## MgPb₂I₆ (space group C2/m), uniaxial ε_[010] = +3%, ε⊥ = 0
HSE12s results
calculated smallest direct gap: 3.360 eV

## KCdCl₂Br (space group P4/mmm)
HSE results
calculated smallest direct gap: 3.353 eV
hole mass (harmonic mean over directions): 0.544 m_e

## tetragonal LaVO₄ (space group I4₁/amd)
GGA-PBEsol results
calculated smallest direct gap: 3.076 eV

## columbite TiO₂, (001)-plane biaxial strain: -1.5%
BLYP+U results
calculated smallest direct gap: 3.165 eV
experimental value: unstrained TiO2 (anatase, I41/amd): smallest direct gap = 3.5 eV

## AlSeCl₇ (space group P1), under 6 GPa pressure
r2SCAN0 results
calculated smallest direct gap: 4.967 eV

## CaLaAsSe (space group R3m)
DD-RSH-CAM+SOC results
calculated smallest direct gap: 1.846 eV

## Zn₂SSe (space group P4̄m2)
HSE results
calculated smallest direct gap: 2.678 eV

## KMg₂Cd₂P₃ (space group R3̄m)
HSE results
calculated smallest direct gap: 1.392 eV

## Al₂BAs₃ (space group I4̄m2), under 8 GPa pressure
r2SCANh results
calculated smallest direct gap: 1.704 eV

## SiSSe (space group C2/m), (001)-plane biaxial strain: -3%
HSE06+D3 results
calculated smallest direct gap: 3.691 eV
energy relative to the unstrained cell: 10.65 meV/atom
mean in-plane stress, positive in tension: -2.055 GPa

## SeP₂O₆F₂ (space group P3̄)
DD-r2SCANH results
calculated smallest direct gap: 6.848 eV

## Cd₃ZnSe₄ (space group I4̄2m)
HSE results
calculated smallest direct gap: 1.625 eV